First-principles data

1. CsTmZnTe$_3$(011) surface (Cmcm): r²SCAN (remark: on (011), next to Te and Zn) ΔE‡_diss from H$_2$(g) (r²SCAN) 1.11 eV, r²SCAN barrier height ΔE‡ for dissociating adsorbed H$_2$ 1.31 eV, r²SCAN transition state energy for dissociative chemisorption of H$_2$ 1.11 eV, r2SCAN final-state (FS) energy of H$_2$ split into neighbouring adsorbates 1.01 eV
2. InWO4 (P2/c), (100) surface: r²SCAN (remark: on (100), next to In) ΔE‡_diss from H$_2$(g) (r²SCAN) 1.51 eV, r²SCAN transition state energy for dissociative chemisorption of H$_2$ 1.51 eV, r2SCAN final-state (FS) energy of H$_2$ split into neighbouring adsorbates 0.93 eV